| compound | space group | case | theory | remark | result | measured |
|---|---|---|---|---|---|---|
| Hf<sub>2</sub>TiNi<sub>4</sub>Ge<sub>4</sub> | Immm | +0.8% [010] uniaxial strain | HSE06 | - | calculated electronic band gap 0.00 eV | - |
| ordered AlSb<sub>0.25</sub>As<sub>0.75</sub> | Amm2 | - | PBEsol+D3(BJ) | - | calculated minimum vertical band gap 0.729 eV | - |
| ZrOs<sub>2</sub>Sn | Fm-3m | - | PBEsol | without LO-TO splitting | highest optical phonon frequency at Γ 202 1/cm | - |
| C26H12Se8 | P-1 | on the lattice of C26H12S8 | PBEsol+D3(BJ) | - | directional harmonic mean hole mass ⟨1/m<sub>h</sub>*⟩⁻¹ 0.828 m_0 | - |
| In<sub>5</sub>GaAlP<sub>7</sub> | R3m | under biaxial strain of +2.4% in the (0001) plane | PET-OMat-S (machine-learned potential) | - | strain-induced change in total energy 11.57 meV per atom; direction-averaged in-plane stress σ<sub>ip</sub> (positive for tension) 3.015 GPa | - |
| Mn<sub>5</sub>Pt<sub>2</sub>PdNi<sub>2</sub> | P4/mmm | - | MACE-MPA-0 (machine-learned potential) | - | bulk modulus 170 GPa | - |
| Cu<sub>2</sub>GaTiS<sub>4</sub> | I-4 | - | PBEsol+DMFT | - | max. long-lived d moment (PM state) 0.935 μB; largest instantaneous d-shell magnetic moment 1.578 μB; quasiparticle mass enhancement 1/Z 2.647 | - |
| TlAgMnSnI6 | R3 | - | LDA | - | largest local spin magnetic moment μ<sub>spin</sub> 4.085 μB | - |
| YFeTl<sub>5</sub> | I4/mmm | - | MACE-MPA-0 (machine-learned potential) | - | Debye temperature from elastic constants 141.6 K | - |
| ScTa<sub>5</sub> | C2/m | - | LDA | - | average DOS within approximately ±0.2 eV of the Fermi level 1.367 states/eV per atom | - |
| SrCa<sub>2</sub>Te<sub>3</sub> | C2/m | C2/m site ordering | r²SCAN | - | directional harmonic mean hole mass ⟨1/m<sub>h</sub>*⟩⁻¹ 0.361 m_0; total energy with respect to the Immm-ordered phase -2.686 meV per atom | - |
| ZrSn<sub>2</sub>O<sub>6</sub> | P-31m | - | r²SCAN | doubtful | directional harmonic mean hole mass ⟨1/m<sub>h</sub>*⟩⁻¹ 1.367 m_0 | - |
| MnAu2Ga | Fm-3m | - | N12-SX | - | average DOS within approximately ±0.2 eV of the Fermi level 0.308 states/eV per atom; near-E<sub>F</sub> spin polarization -21.55 %; largest local spin magnetic moment μ<sub>spin</sub> 4.065 μB | - |
| WNiGa | Cmmm | - | SevenNet-l3i5 (machine-learned potential) | doubtful: it relaxed to a cell whose proportions differ from the given one's by over 8% | atomic volume 13.8 Å^3/atom | - |
| TaNbCo<sub>3</sub>Cu | R3m | - | r²SCAN | doubtful: a missing or small moment may come from starting with too little spin, or none | atomic volume 12.6 Å^3/atom | - |
| V<sub>2</sub>Cr<sub>2</sub>C<sub>3</sub> | C2/m | - | SCAN | doubtful: it includes the strain energy of another functional's geometry | heat of formation -0.36 eV per atom | - |
| ordered Rb<sub>2</sub>K<sub>0.5</sub>Na<sub>0.5</sub>Bi | P-6m2 | - | r²SCAN+D4 | doubtful: the gap is so narrow that the bands may be inverted | average electron effective mass 0.09 m_0 | - |
| chalcopyrite AgAlSe2 | I-42d | - | HSE06 | - | a 6.007 Å; unit cell dimension c 10.97 Å; mass density 4.914 g/cm3; mean distance to the closest neighbouring atom 2.466 Å; shortest Se nearest-neighbour distance 2.397 Å; longest Se bond length in the first coordination shell 2.673 Å | a = 5.956, c = 10.75 Å (chalcopyrite), density = 5.07 g/cm³ (chalcopyrite, X-ray) |
| MnSe<sub>2</sub> | R-3m | in the MnS<sub>2</sub> lattice | HSE06 | - | magnetic moment 1.02 μ_B/atom | MnSe2 (P-3m1): saturation moment per atom = 1.3 μB (monolayer, film, approximate, MBE-grown on GaSe-seeded GaAs) |
| PbSn<sub>4</sub>HgSe<sub>6</sub> | P2/m | under biaxial strain of +1% in the (010) plane | r²SCAN | - | calculated electronic band gap 0.00 eV | - |
| ordered In<sub>0.5</sub>Al<sub>0.5</sub>Sb<sub>0.25</sub>As<sub>0.75</sub> | P3m1 | - | MACE-MPA-0 (machine-learned potential) | - | atomic volume 28.1 Å^3/atom | - |
| WRu<sub>3</sub>CoSi<sub>5</sub> | P4mm | +2.4% biaxial (001) strain at constant perpendicular cell length | HSE06 | - | average DOS within approximately ±0.2 eV of the Fermi level 0.400 states/eV per atom; strain-induced change in total energy 26.66 meV per atom; direction-averaged in-plane stress σ<sub>ip</sub> (positive for tension) 13.41 GPa | - |
| TiSi<sub>4</sub>C<sub>5</sub> | R3m | - | r²SCAN | - | heat of formation -0.30 eV per atom | - |
| OCl<sub>2</sub> | I4<sub>1</sub>/amd | under an applied pressure of 0.5 GPa | HSE06+D3 | - | atomic volume 23.4 Å^3/atom | - |
| C<sub>30</sub>H<sub>15</sub>IN<sub>9</sub> | P1 | - | HSE06+D3(BJ) | - | calculated electronic band gap 0.47 eV | - |
| Sr2ZrPt3Sb4 | P-4m2 | - | TM | - | average DOS within approximately ±0.2 eV of the Fermi level 0.447 states/eV per atom | - |
| HgGaF<sub>5</sub> | Immm | - | PBEsol | - | heat of formation -2.08 eV per atom | - |
| ordered Sr<sub>0.5</sub>Ca<sub>0.5</sub>CuF<sub>4</sub> | I422 | - | SevenNet-0 (machine-learned potential) | without LO-TO splitting | highest optical phonon frequency at Γ 446 1/cm | - |
| NbW<sub>3</sub>S<sub>7</sub>Se | P3m1 | - | r²SCAN+D3(BJ) | - | average DOS within approximately ±0.4 eV of the Fermi level 0.203 states/eV per atom | - |
| rhombohedral Al<sub>4</sub>C<sub>3</sub> | - | applied [0001]–[11-20] shear of +1.12% | SevenNet-l3i5+D3(BJ) (machine-learned potential) | - | strain-induced change in total energy 0.453 meV per atom; τ 1.139 GPa | - |
| NbWMo<sub>2</sub>Se<sub>8</sub> | Imm2 | - | r²SCAN+D3(BJ) | - | average DOS within approximately ±0.4 eV of the Fermi level 0.255 states/eV per atom | - |
| Sr2MgO2I2 | C2/m | -1% biaxial strain in the (001) plane | r²SCAN | - | strain-induced change in total energy 1.574 meV per atom; direction-averaged in-plane stress σ<sub>ip</sub> (positive for tension) -0.965 GPa | - |